First-principles data

r2SCAN+rVV10 predicts that the (001) facet of Al$_{2}$Cu$_{2}$S$_{3}$Te (space group C2) has a surface energy σ of 0.60 J m⁻².

r²SCAN gives B$_{8}$V$_{3}$W$_{3}$ (space group Pmm2) (remark: the magnetic order is undecided) a largest atomic magnetic moment of 0.34 μB, a spontaneous magnetization of 0.00 T, an absolute spin polarisation at the Fermi level of 0.00 % and an energy by which FM order is favored over the best competing order of -3 meV per magnetic atom.

r²SCAN gives the (112) facet of SbZr$_{2}$ (space group I4/mmm) a surface energy σ of 1.28 J m⁻².

the study of a defect (r2SCAN, against HSE06's band edges) predicts that an Au-on-Zn substitution (AuZn) in As$_{4}$BeSi$_{2}$Zn (space group I$\bar{4}$) has a defect formation energy at mid-gap under the most favorable growth conditions of 0.76 eV and a formation energy of the defect on its preferred site (Fermi level at midgap, most favourable chemical potentials) of 0.76 eV.

r²SCAN gives HfZr3N4 (space group Pm-3m) a mean atomic volume of 11.9 A^3/atom.

r²SCAN gives Bi6UO12 (space group R-3) a density of 8.96 g/cm3, an E$_{hull}$ (compound itself excluded from the hull) of -13 meV/atom and an atomisation energy per atom of 4.55 eV/atom.

r2SCAN+rVV10 gives Sc3ZnO (space group Pm-3m) a net spin moment of 0.00 μB per atom.

r2SCAN0 predicts that Ca$_{7}$Mg$_{24}$NiO$_{32}$ (space group Fmmm) (remark: the magnetic order is undecided) has a net spin moment of 0.03 μB per atom.